Relaxed structures from a DFT study of interstitial O near the interface of SiO2 on Si0.5Ge0.5(001) strained to Si

They can include metastable forms and reference structures, such as a clean host or a free molecule. Learned potentials proposed many of the starting structures, and made any amorphous part.

A periodic cell (Ge44H6O70Si89, charge -2), relaxed in r2SCAN:
209
Lattice="10.8886 0 0 0 10.8886 0 0.5626 0.159 30.5215" pbc="T T T"
Si 1.572 7.253 0.101
O 8.417 2.76 0.262
Si 3.593 4.911 0.264
Si 3.927 9.341 0.611
Si 1.457 1.132 0.702
Si 7.25 1.694 0.764
Si 9.493 3.901 0.814
Si 7.578 7.332 0.809
Si 9.18 9.127 0.758
Ge 0.228 8.128 1.901
Ge 5.645 8.195 1.91
Ge 0.283 2.71 2.021
Si 8.341 5.471 2.088
Si 2.849 10.777 2.105
Si 8.293 10.868 2.102
Ge 5.601 2.892 2.176
Si 3.747 4.633 2.472
Ge 9.785 1.287 3.447
Ge 4.435 6.697 3.436
Ge 9.825 6.726 3.438
Ge 4.306 1.259 3.46
Si 1.732 3.947 3.467
Si 1.578 9.382 3.452
Si 6.966 9.501 3.464
Si 7.115 4.079 3.566
Ge 0.295 5.3 4.837
Si 2.977 8.052 4.785
Si 8.416 8.152 4.773
Si 2.968 2.6 4.903
Si 8.479 2.697 4.856
Ge 0.227 10.741 4.869
Ge 5.631 10.769 4.924
Ge 5.767 5.401 4.995
Ge 7.082 1.324 6.242
Ge 1.628 1.234 6.295
Si 4.284 4.02 6.266
Si 9.785 3.993 6.293
Ge 1.66 6.713 6.253
Ge 7.178 6.8 6.331
Si 4.243 9.4 6.266
Si 9.689 9.452 6.258
Ge 0.229 8.12 7.628
Ge 0.252 2.656 7.699
Ge 5.688 2.707 7.661
Si 2.958 5.328 7.687
Si 8.454 5.325 7.682
Ge 5.675 8.139 7.687
Si 2.932 10.731 7.682
Si 8.372 10.798 7.661
Ge 4.262 1.298 9.026
Ge 9.697 1.294 9.09
Si 1.629 4.009 9.092
Si 7.075 4.039 9.073
Ge 4.271 6.741 9.096
Ge 9.753 6.729 9.071
Si 1.583 9.444 9.084
Si 7.029 9.503 9.086
Si 8.373 8.122 10.413
Si 2.97 2.682 10.467
Si 8.377 2.706 10.489
Ge 0.231 5.325 10.483
Ge 5.671 5.346 10.488
Si 2.924 8.14 10.48
Ge 0.197 10.773 10.493
Ge 5.621 10.837 10.468
Si 9.65 9.429 11.845
Ge 1.624 1.302 11.867
Ge 6.981 1.36 11.895
Si 4.28 4.021 11.892
Si 9.716 4.028 11.905
Ge 1.617 6.719 11.888
Ge 7.067 6.767 11.882
Si 4.216 9.532 11.868
Ge 11.009 8.068 13.226
Ge 5.631 8.205 13.207
Si 8.275 10.755 13.185
Ge 11.126 2.691 13.271
Si 2.971 5.347 13.286
Si 8.39 5.372 13.305
Si 2.914 10.837 13.34
Ge 5.618 2.758 13.391
Ge 9.644 1.218 14.507
Ge 4.297 6.823 14.641
Si 1.493 9.408 14.569
Si 1.631 4.039 14.681
Si 6.955 9.51 14.677
Ge 4.204 1.381 14.83
Si 7.06 4.125 14.765
Ge 9.673 6.749 14.783
Si 10.961 10.685 15.861
Si 8.42 2.634 15.971
Si 2.824 8.138 15.984
Ge 11.163 5.36 16.115
Ge 5.841 5.688 16.135
Si 8.294 8.215 16.094
Si 3.057 2.967 16.24
Ge 5.662 10.879 16.168
O 1.107 0.854 16.578
Si 10.114 3.58 17.267
Si 3.997 9.615 17.325
Si 7.353 1.153 17.425
Si 4.25 4.591 17.371
Si 1.848 6.563 17.433
Si 9.462 9.737 17.373
Si 0.839 1.967 17.72
O 2.338 2.605 17.738
Ge 6.943 7.185 17.784
O 8.44 10.912 17.942
O 3.088 5.616 17.954
H 3.092 10.563 18.034
H 9.674 3.956 18.625
O 6.851 2.009 18.734
O 5.036 3.964 18.661
O 10.018 8.951 18.715
O 1.125 7.181 18.77
Si 5.327 8.58 18.866
O 0.372 1.15 19.048
Si 6.351 3.398 19.394
O 7.564 4.483 19.475
O 9.595 6.409 19.511
Si 10.642 7.659 19.471
Si 8.001 6.052 19.659
O 5.915 9.868 19.74
O 4.663 7.585 20.007
Si 10.914 1.229 20.614
O 9.312 1.19 20.935
O 5.87 3.087 20.895
O 11.003 8.147 20.98
O 0.652 2.609 21.146
O 7.693 6.411 21.237
Si 5.596 10.44 21.222
O 4.593 0.817 21.301
O 0.664 10.787 21.306
O 3.243 3.031 21.469
Si 4.468 7.719 21.606
Si 4.689 2.379 21.727
O 1.527 5.008 21.814
O 6.988 10.953 21.844
Si 10.862 9.454 21.921
Si 1.758 3.394 22.012
O 2.934 7.35 21.974
O 4.881 9.23 22.049
Si 8.55 0.317 22.081
O 9.282 9.761 22.145
O 5.404 6.679 22.401
Si 6.919 6.195 22.646
Si 2.228 6.122 22.758
O 6.931 4.64 23.12
O 5.154 2.594 23.269
O 0.647 9.172 23.357
O 8.705 1.104 23.48
O 1.507 2.898 23.527
O 3.379 5.29 23.536
O 7.513 7.11 23.847
O 1.211 6.686 23.875
Si 6.139 3.597 24.084
H 1.934 3.343 24.267
Si 0.509 8.014 24.474
O 9.868 7.656 24.756
Si 8.056 1.327 24.939
O 7.17 2.684 24.929
O 5.246 4.468 25.119
Si 3.829 5.236 25.078
Si 8.379 7.29 25.205
O 7.141 10.921 25.306
O 3.953 6.741 25.648
O 2.639 4.373 25.767
O 1.17 8.512 25.843
O 9.278 1.505 25.98
O 8.366 5.857 25.981
O 5.336 9.034 26.045
H 2.584 10.595 26.094
O 7.841 8.507 26.152
Si 6.777 9.732 26.351
O 0.623 2.876 26.627
Si 4.478 7.831 26.733
Si 1.999 9.478 26.847
Si 10.059 2.327 27.131
Si 1.897 3.765 27.076
O 9.169 3.657 27.444
Si 8.753 5.231 27.434
O 3.201 8.536 27.438
O 5.435 7.014 27.747
O 2.97 2.798 27.792
O 6.744 10.443 27.815
O 5.13 4.341 27.851
O 1.48 5.013 27.996
O 9.988 6.129 27.971
O 1.034 10.08 27.989
O 10.305 1.279 28.349
O 7.458 5.396 28.377
O 5.211 1.692 28.454
Si 5.875 5.646 28.497
Si 4.374 3.071 28.552
Si 11.278 5.808 28.902
Si 6.097 0.443 29.027
Si 10.979 10.852 29.064
O 1.01 7.224 29.409
O 9.896 9.815 29.686
O 7.267 1.109 29.915
H 7.886 7.173 29.906
O 5.16 10.334 29.881
O 4.066 3.609 30.043
O 5.437 5.796 30.044
O 10.779 4.799 30.057
H 2.903 1.825 30.192
O 0.946 0.4 30.351
O 3.357 8.496 30.437
O 2.811 5.936 30.482

A periodic cell (Ge44H6O70Si89), relaxed in r2SCAN:
209
Lattice="10.8886 0 0 0 10.8886 0 0.5626 0.159 30.5215" pbc="T T T"
Si 2.121 6.667 0.116
O 2.899 8.115 0.063
Si 4.03 4.566 0.241
O 8.361 2.668 0.272
Si 3.937 9.282 0.593
Si 1.347 1.212 0.696
Si 7.238 1.566 0.749
Si 7.511 7.328 0.743
Si 9.172 9.066 0.726
Si 9.426 3.81 0.813
Ge 5.636 8.228 1.931
Ge 5.583 2.838 1.977
Si 8.285 5.484 2.011
Ge 0.163 8.123 1.97
Si 2.806 10.821 1.998
Ge 0.134 2.665 2.116
Si 2.812 5.466 2.141
Si 8.301 10.823 2.135
Ge 4.207 1.368 3.34
Si 6.955 4.125 3.43
Ge 4.262 6.838 3.415
Ge 9.681 6.782 3.448
Si 1.49 9.497 3.414
Ge 9.647 1.303 3.526
Si 1.502 4.052 3.472
Si 6.891 9.546 3.484
Si 2.881 2.715 4.822
Si 8.307 2.764 4.84
Si 2.88 8.21 4.814
Si 8.281 8.179 4.831
Ge 0.136 5.396 4.893
Ge 5.581 5.418 4.874
Ge 0.133 10.798 4.904
Ge 5.532 10.892 4.874
Ge 1.533 1.344 6.246
Ge 6.967 1.387 6.243
Si 4.186 4.069 6.246
Ge 1.565 6.807 6.234
Si 9.636 4.056 6.279
Ge 6.973 6.811 6.272
Si 4.165 9.533 6.268
Si 9.607 9.486 6.271
Ge 0.147 2.726 7.676
Ge 5.588 2.766 7.665
Si 2.865 5.41 7.662
Si 8.3 5.401 7.66
Ge 0.147 8.172 7.654
Ge 5.568 8.204 7.668
Si 2.838 10.857 7.671
Si 8.287 10.864 7.657
Ge 4.183 1.367 9.039
Ge 9.627 1.343 9.085
Si 1.537 4.069 9.066
Si 6.977 4.088 9.082
Ge 4.194 6.8 9.084
Ge 9.653 6.77 9.052
Si 1.506 9.522 9.072
Si 6.948 9.545 9.069
Si 8.299 8.169 10.414
Si 2.884 2.748 10.467
Si 8.301 2.751 10.492
Ge 5.597 5.414 10.493
Ge 11.035 5.381 10.469
Si 2.848 8.202 10.475
Ge 11.02 10.84 10.498
Ge 5.551 10.892 10.464
Si 9.592 9.48 11.837
Ge 1.559 1.357 11.87
Ge 6.911 1.401 11.893
Si 4.217 4.072 11.889
Si 9.661 4.067 11.898
Ge 1.537 6.775 11.866
Ge 7.004 6.813 11.884
Si 4.168 9.57 11.87
Ge 10.955 8.113 13.224
Ge 5.586 8.246 13.214
Si 8.216 10.806 13.19
Ge 11.068 2.729 13.28
Si 2.908 5.414 13.275
Si 8.341 5.416 13.302
Si 2.864 10.888 13.336
Ge 5.561 2.795 13.389
Ge 9.6 1.25 14.516
Ge 4.269 6.852 14.637
Si 1.456 9.441 14.564
Si 1.589 4.077 14.669
Si 6.913 9.541 14.686
Ge 4.173 1.395 14.835
Si 7.02 4.149 14.758
Ge 9.641 6.778 14.777
Si 10.937 10.724 15.868
Si 8.375 2.661 15.983
Si 2.802 8.169 15.975
Ge 11.128 5.387 16.11
Ge 5.819 5.715 16.13
Si 8.272 8.244 16.091
Si 3.028 2.998 16.225
Ge 5.616 10.888 16.192
O 1.093 0.896 16.555
Si 10.085 3.604 17.261
Si 7.317 1.164 17.435
Si 4.237 4.603 17.367
Si 1.834 6.582 17.405
Si 3.973 9.603 17.367
Si 9.447 9.758 17.384
Si 0.816 1.999 17.713
O 2.309 2.651 17.717
Ge 6.949 7.189 17.775
O 3.072 5.634 17.918
O 8.415 10.929 17.926
H 3.057 10.553 18.059
O 5.02 3.968 18.645
H 9.67 3.985 18.623
O 6.813 2.004 18.74
O 1.126 7.216 18.726
O 10.008 8.966 18.709
Si 5.341 8.556 18.89
O 11.233 1.182 19.027
Si 6.337 3.409 19.39
O 7.563 4.481 19.397
O 9.612 6.417 19.464
Si 10.652 7.673 19.458
Si 8.028 6.032 19.64
O 5.944 9.854 19.721
O 4.761 7.53 20.04
Si 10.959 1.234 20.617
O 5.884 3.132 20.899
O 9.369 1.178 20.979
O 11.062 8.138 20.951
O 0.714 2.61 21.134
O 7.747 6.333 21.221
Si 5.665 10.414 21.222
O 0.744 10.78 21.241
O 4.686 0.806 21.288
O 3.294 2.988 21.522
Si 4.573 7.679 21.648
Si 4.751 2.359 21.749
O 7.078 10.88 21.823
O 1.609 4.979 21.89
Si 10.977 9.448 21.899
O 3.046 7.288 22.004
O 4.952 9.208 22.049
Si 8.627 0.263 22.107
Si 1.807 3.36 22.051
O 9.401 9.732 22.165
O 5.53 6.676 22.467
Si 7.034 6.128 22.667
Si 2.339 6.084 22.822
O 7.024 4.575 23.149
O 5.254 2.534 23.28
O 0.852 9.178 23.288
O 8.744 1.007 23.527
O 1.524 2.833 23.548
O 3.489 5.259 23.607
O 7.736 7.022 23.819
O 1.341 6.693 23.932
Si 6.241 3.519 24.112
H 1.971 3.236 24.3
Si 0.7 8.079 24.461
O 10.04 7.819 24.744
Si 8.113 1.218 24.991
O 7.242 2.584 24.97
Si 3.936 5.129 25.145
O 5.361 4.381 25.16
Si 8.609 7.249 25.162
O 7.209 10.808 25.394
O 2.759 4.214 25.791
O 4.056 6.581 25.827
O 1.405 8.606 25.798
O 8.773 5.807 25.899
O 9.356 1.408 26.005
O 7.958 8.361 26.156
O 5.441 8.852 26.176
Si 6.891 9.562 26.394
H 2.866 10.591 26.38
O 0.831 2.61 26.62
Si 4.588 7.666 26.907
Si 2.185 9.427 26.954
Si 10.214 2.213 27.105
Si 2.058 3.556 27.091
O 9.454 3.621 27.4
Si 9.038 5.194 27.375
O 3.296 8.393 27.577
O 3.176 2.654 27.82
O 5.369 4.179 27.89
O 6.923 10.189 27.897
O 1.557 4.747 28.039
O 5.525 6.869 27.968
O 10.21 6.09 28.068
O 1.13 9.95 28.071
O 7.691 5.363 28.223
O 5.416 1.485 28.278
O 10.378 1.182 28.358
Si 4.62 2.873 28.509
Si 6.129 5.472 28.546
Si 6.184 0.243 28.986
Si 0.547 5.567 28.987
Si 11.039 10.762 29.07
O 1.293 6.798 29.74
O 9.928 9.737 29.682
O 3.554 5.674 29.837
H 7.787 7.269 29.83
O 5.126 10.222 29.817
O 7.291 0.897 29.964
O 4.446 3.22 30.088
O 10.822 4.53 30.06
H 2.539 2.213 30.204
O 6.01 5.351 30.173
O 0.937 0.338 30.4

A periodic cell (Ge44H6O70Si89), relaxed in HSE06:
209
Lattice="10.8886 0 0 0 10.8886 0 0.5626 0.159 30.5215" pbc="T T T"
O 2.781 8.31 0.021
O 8.431 2.719 0.245
Si 1.512 7.318 0.314
Si 3.91 9.374 0.592
Si 1.328 1.265 0.708
Si 7.351 1.571 0.735
Si 4.514 4.06 0.679
Si 9.126 9.141 0.748
Si 9.457 3.877 0.831
O 2.049 5.894 0.849
Si 7.501 7.367 0.772
Ge 5.587 8.232 1.913
Ge 0.12 8.291 1.947
Si 2.814 0.014 2.01
Si 2.959 5.193 2.019
Si 8.303 5.525 2.034
Ge 0.119 2.683 2.147
Ge 5.825 2.753 2.095
Si 8.283 10.841 2.106
Ge 4.225 6.765 3.33
Ge 4.251 1.379 3.372
Ge 9.754 6.798 3.418
Si 1.507 9.562 3.424
Ge 9.634 1.298 3.531
Si 1.565 4.006 3.485
Si 7.047 4.177 3.515
Si 6.878 9.549 3.455
Si 2.883 8.178 4.745
Si 2.924 2.711 4.85
Si 8.324 8.195 4.771
Si 8.349 2.773 4.872
Ge 0.197 5.394 4.859
Ge 5.57 5.441 4.86
Ge 0.15 10.823 4.909
Ge 5.553 10.879 4.876
Ge 6.981 1.392 6.246
Ge 1.587 6.817 6.223
Ge 7.007 6.829 6.227
Si 4.168 9.501 6.224
Ge 1.563 1.344 6.256
Si 4.21 4.083 6.258
Si 9.69 4.07 6.271
Si 9.617 9.495 6.255
Si 8.321 5.405 7.626
Ge 0.155 8.175 7.63
Ge 5.595 8.209 7.634
Si 2.856 10.825 7.649
Si 8.304 10.865 7.643
Ge 0.182 2.739 7.673
Ge 5.606 2.769 7.662
Si 2.882 5.422 7.653
Ge 4.194 1.354 9.016
Ge 9.664 6.771 9.031
Ge 9.647 1.347 9.067
Si 1.564 4.081 9.062
Si 7.003 4.093 9.062
Ge 4.221 6.808 9.064
Si 1.519 9.512 9.056
Si 6.963 9.55 9.052
Si 2.902 2.743 10.446
Si 8.309 8.17 10.391
Ge 5.566 10.891 10.449
Si 8.318 2.752 10.473
Ge 5.618 5.414 10.471
Ge 11.045 5.385 10.454
Si 2.862 8.2 10.457
Ge 11.036 10.838 10.476
Ge 1.573 1.354 11.85
Si 9.604 9.478 11.814
Ge 6.925 1.403 11.878
Si 4.233 4.069 11.864
Si 9.671 4.068 11.879
Ge 1.55 6.775 11.855
Ge 7.018 6.815 11.865
Si 4.174 9.572 11.851
Ge 10.962 8.117 13.211
Ge 5.589 8.243 13.191
Si 8.23 10.798 13.17
Ge 11.077 2.726 13.253
Si 2.922 5.405 13.252
Si 8.349 5.413 13.28
Si 2.873 10.885 13.318
Ge 5.568 2.794 13.371
Ge 9.616 1.246 14.495
Si 1.598 4.07 14.642
Ge 4.273 6.848 14.618
Si 1.465 9.446 14.553
Si 7.027 4.149 14.736
Si 6.918 9.535 14.66
Ge 4.176 1.393 14.817
Ge 9.641 6.776 14.759
Si 8.38 2.655 15.949
Si 10.937 10.716 15.859
Si 2.806 8.164 15.959
Ge 11.134 5.377 16.074
Ge 5.821 5.709 16.113
Si 8.25 8.226 16.075
Si 3.018 2.989 16.209
Ge 5.624 10.882 16.164
O 1.072 0.861 16.604
Si 10.084 3.6 17.229
Si 4.232 4.593 17.343
Si 3.981 9.604 17.342
Si 9.43 9.74 17.349
Si 7.323 1.163 17.404
Si 1.833 6.572 17.38
Si 0.807 1.998 17.724
O 2.297 2.649 17.695
Ge 6.932 7.178 17.777
O 3.071 5.628 17.889
O 8.418 10.926 17.891
H 3.067 10.559 18.023
O 5.02 3.963 18.618
H 9.643 4.008 18.573
O 6.815 2.009 18.701
O 1.107 7.194 18.694
O 9.997 8.942 18.664
Si 5.319 8.556 18.886
O 11.238 1.238 19.073
Si 6.324 3.395 19.372
O 7.545 4.469 19.412
Si 10.638 7.658 19.425
O 9.596 6.406 19.453
Si 8.017 6.018 19.644
O 5.921 9.84 19.733
O 4.705 7.542 20.025
Si 10.936 1.233 20.654
O 5.849 3.092 20.869
O 11.047 8.133 20.912
O 9.342 1.169 20.995
O 0.677 2.586 21.235
O 7.752 6.32 21.227
Si 5.636 10.396 21.231
O 4.652 0.781 21.303
O 0.705 10.762 21.256
O 3.269 2.964 21.532
Si 4.543 7.665 21.635
Si 4.727 2.337 21.742
O 7.042 10.877 21.835
Si 10.927 9.421 21.878
O 1.599 4.946 21.964
O 3.03 7.255 22.017
Si 8.596 0.238 22.103
Si 1.801 3.329 22.113
O 4.927 9.187 22.054
O 9.347 9.695 22.112
O 5.513 6.656 22.423
Si 7.011 6.12 22.658
Si 2.34 6.065 22.865
O 6.991 4.571 23.145
O 5.238 2.529 23.266
O 0.751 9.131 23.286
O 8.747 0.94 23.539
O 1.575 2.793 23.615
O 3.49 5.256 23.661
O 7.675 7.012 23.833
O 1.355 6.688 23.972
Si 6.223 3.505 24.103
H 2.004 3.223 24.358
Si 0.638 8.042 24.468
O 10.003 7.678 24.761
O 7.244 2.571 24.931
Si 8.117 1.213 24.99
O 5.351 4.337 25.183
Si 3.947 5.121 25.193
Si 8.539 7.216 25.184
O 7.206 10.822 25.432
O 1.301 8.627 25.799
O 2.768 4.236 25.874
O 4.105 6.578 25.855
O 9.364 1.446 25.993
O 8.591 5.788 25.962
O 7.956 8.382 26.156
O 5.452 8.854 26.252
H 2.795 10.608 26.298
Si 6.898 9.579 26.431
O 0.753 2.761 26.713
Si 4.55 7.688 26.943
Si 2.12 9.459 26.912
Si 10.15 2.26 27.138
Si 2.031 3.633 27.178
Si 8.897 5.179 27.431
O 9.293 3.605 27.456
O 3.236 8.431 27.524
O 3.098 2.681 27.93
O 6.944 10.216 27.927
O 5.248 4.207 27.951
O 10.13 6.047 28.034
O 1.099 10.008 28.044
O 1.613 4.864 28.127
O 5.378 6.881 28.091
O 5.393 1.493 28.212
O 7.57 5.375 28.324
O 10.34 1.213 28.366
Si 4.581 2.85 28.547
Si 5.997 5.482 28.634
Si 6.194 0.301 28.98
Si 11.399 5.69 28.971
Si 11.026 10.804 29.068
O 1.195 7.055 29.517
O 9.927 9.784 29.697
O 5.147 10.3 29.836
O 7.279 1.017 29.933
H 7.806 7.238 29.866
O 4.524 3.082 30.148
O 10.85 4.722 30.134
O 5.775 5.372 30.243
H 2.509 2.315 30.255
O 0.969 0.382 30.367

A periodic cell (Ge44H6O70Si89, charge -1, net moment 1 μB), relaxed in HSE06:
209
Lattice="10.8886 0 0 0 10.8886 0 0.5626 0.159 30.5215" pbc="T T T"
Si 2.178 6.636 0.132
O 2.93 8.101 0.063
O 8.363 2.67 0.302
Si 4.095 4.517 0.29
Si 3.942 9.275 0.614
Si 1.363 1.21 0.724
Si 7.226 1.579 0.795
Si 7.533 7.334 0.791
Si 9.189 9.081 0.781
Si 9.422 3.803 0.852
Ge 5.563 2.905 1.935
Ge 0.206 8.099 1.935
Ge 5.641 8.223 1.954
Si 2.802 10.805 2.029
Ge 0.129 2.647 2.147
Si 2.808 5.451 2.109
Si 8.292 5.481 2.052
Si 8.282 10.828 2.128
Ge 4.224 1.389 3.322
Si 6.955 4.109 3.444
Ge 4.247 6.823 3.413
Ge 9.701 6.801 3.45
Si 1.468 9.487 3.431
Ge 9.63 1.287 3.547
Si 1.507 4.057 3.474
Si 6.893 9.551 3.498
Si 2.889 2.72 4.809
Si 8.306 2.77 4.844
Si 2.875 8.206 4.805
Si 8.291 8.18 4.823
Ge 0.135 5.396 4.889
Ge 5.577 5.415 4.866
Ge 0.139 10.798 4.914
Ge 5.518 10.901 4.862
Ge 1.536 1.359 6.241
Ge 6.963 1.385 6.239
Si 4.183 4.072 6.244
Ge 1.567 6.803 6.233
Si 9.635 4.059 6.279
Ge 6.972 6.814 6.26
Si 4.157 9.534 6.255
Si 9.604 9.487 6.274
Ge 0.146 8.171 7.643
Si 8.282 10.862 7.648
Ge 0.148 2.735 7.671
Ge 5.587 2.768 7.655
Si 2.864 5.408 7.657
Si 8.296 5.403 7.65
Ge 5.566 8.21 7.652
Si 2.834 10.857 7.658
Ge 4.18 1.367 9.027
Ge 9.65 6.771 9.042
Ge 9.624 1.346 9.073
Si 1.538 4.072 9.063
Si 6.975 4.089 9.072
Ge 4.193 6.805 9.072
Si 1.504 9.522 9.059
Si 6.946 9.546 9.061
Si 8.296 8.171 10.4
Si 2.883 2.748 10.455
Si 8.298 2.753 10.48
Ge 5.596 5.416 10.479
Ge 11.031 5.384 10.46
Si 2.844 8.206 10.462
Ge 11.016 10.84 10.481
Ge 5.549 10.893 10.453
Si 9.588 9.482 11.821
Ge 1.558 1.354 11.855
Ge 6.909 1.402 11.883
Si 4.214 4.074 11.873
Si 9.655 4.069 11.883
Ge 1.535 6.778 11.857
Ge 7.003 6.815 11.869
Si 4.161 9.574 11.856
Ge 10.951 8.12 13.212
Ge 5.579 8.248 13.194
Si 8.215 10.802 13.177
Ge 11.065 2.729 13.258
Si 2.908 5.413 13.258
Si 8.336 5.415 13.285
Si 2.86 10.887 13.323
Ge 5.553 2.795 13.375
Ge 9.603 1.249 14.498
Si 1.587 4.075 14.645
Ge 4.264 6.854 14.622
Si 1.455 9.446 14.556
Si 7.014 4.15 14.737
Si 6.906 9.54 14.667
Ge 4.165 1.394 14.823
Ge 9.632 6.782 14.757
Si 10.931 10.723 15.857
Si 8.369 2.66 15.953
Si 2.799 8.169 15.964
Ge 11.126 5.388 16.076
Ge 5.816 5.716 16.114
Si 8.252 8.236 16.073
Si 3.013 2.997 16.208
Ge 5.612 10.884 16.175
O 1.076 0.875 16.585
Si 10.076 3.611 17.222
Si 4.228 4.601 17.342
Si 7.315 1.166 17.407
Si 1.829 6.576 17.382
Si 3.976 9.596 17.358
Si 9.43 9.751 17.351
Si 0.799 2.01 17.704
O 2.291 2.659 17.696
Ge 6.942 7.181 17.772
O 3.066 5.632 17.896
O 8.412 10.93 17.897
H 3.065 10.545 18.054
O 5.02 3.968 18.616
H 9.652 4.01 18.575
O 6.813 2.013 18.708
O 1.109 7.204 18.698
O 9.996 8.952 18.669
Si 5.336 8.551 18.888
O 11.215 1.24 19.042
Si 6.328 3.407 19.367
O 7.553 4.477 19.397
Si 10.643 7.673 19.43
O 9.603 6.419 19.466
Si 8.023 6.025 19.643
O 5.934 9.848 19.718
O 4.762 7.533 20.045
Si 10.947 1.259 20.628
O 5.86 3.119 20.868
O 11.065 8.159 20.911
O 9.362 1.197 21.001
O 0.7 2.622 21.172
O 7.752 6.313 21.227
Si 5.661 10.41 21.216
O 0.733 10.795 21.224
O 4.678 0.797 21.279
O 3.283 2.974 21.526
Si 4.742 2.349 21.735
Si 4.582 7.679 21.652
O 7.074 10.879 21.808
O 1.619 4.979 21.909
Si 10.972 9.458 21.869
O 3.061 7.281 22.007
O 4.953 9.209 22.049
Si 8.619 0.259 22.106
Si 1.808 3.362 22.074
O 9.395 9.73 22.127
O 5.55 6.691 22.471
Si 7.044 6.122 22.677
Si 2.345 6.091 22.835
O 7.006 4.57 23.153
O 5.257 2.521 23.256
O 0.844 9.187 23.255
O 8.733 0.965 23.539
O 1.54 2.838 23.57
O 3.485 5.272 23.628
O 7.762 6.997 23.829
O 1.335 6.715 23.919
Si 6.23 3.502 24.106
H 1.959 3.258 24.327
Si 0.702 8.105 24.445
O 10.044 7.851 24.737
O 7.236 2.566 24.948
Si 8.113 1.207 25.003
O 5.336 4.341 25.153
Si 3.932 5.122 25.165
Si 8.63 7.253 25.173
O 7.214 10.807 25.432
O 2.738 4.232 25.807
O 4.09 6.571 25.833
O 1.425 8.645 25.76
O 8.834 5.822 25.91
O 9.365 1.427 25.99
O 7.965 8.362 26.155
O 5.454 8.845 26.207
Si 6.9 9.558 26.432
H 2.881 10.6 26.411
O 0.842 2.597 26.631
Si 4.598 7.655 26.927
Si 2.186 9.429 26.956
Si 10.222 2.207 27.11
Si 2.07 3.537 27.11
O 9.466 3.619 27.397
Si 9.067 5.196 27.39
O 3.287 8.376 27.558
O 3.214 2.637 27.789
O 5.405 4.163 27.88
O 6.934 10.178 27.93
O 5.527 6.853 27.982
O 1.568 4.693 28.088
O 10.248 6.066 28.089
O 1.108 9.929 28.053
O 7.702 5.383 28.194
O 10.37 1.156 28.339
O 5.436 1.469 28.268
Si 4.649 2.863 28.501
Si 6.143 5.457 28.559
Si 6.195 0.246 29.018
Si 0.573 5.541 29.028
Si 11.046 10.753 29.076
O 9.953 9.745 29.724
O 1.35 6.758 29.753
O 5.132 10.232 29.843
O 3.633 5.656 29.863
H 7.811 7.261 29.881
O 7.285 0.915 29.991
O 4.464 3.202 30.066
O 10.818 4.533 30.101
O 6.063 5.313 30.175
O 0.994 0.37 30.349
H 2.596 2.245 30.29
